Simulation summary

According to scalar-relativistic CCSD(T), a free pair of neutral rubidium and hafnium atoms (lowest-energy state found, zero impact parameter, as a function of c.m. collision energy) (remark: not checked against measurements) has a minimum approach distance at an energy of 300 eV of 0.932 Å, a minimum approach distance at an energy of 1000 eV of 0.685 Å and a minimum approach distance at an energy of 3000 eV of 0.507 Å.
According to r²SCAN+rVV10, the band of the C-H stretch of CH bonded to two C (the lower in wavenumber of 2 such; 2 modes per cell) at the reacting site after the step O-H* + Hf(MeCp)2Me(OMe) → O-Hf(MeCp)2(OMe)* + CH4 on (0001)-oriented α-Al₂O₃ with a hydroxylated surface (15.3 bridging OH sites/nm²) (in-plane cell area of 1.4 nm²) (remark: such values missed their lab check in r2SCAN+rVV10; the product may have lower forms) has a harmonic freq. (intensity-weighted avg.) of 3172 cm⁻¹, a ν_anh (Morse estimate) of 3045 cm⁻¹ and a harmonic frequency of the deuterated isotopologue (D replacing H) of 2345 cm⁻¹.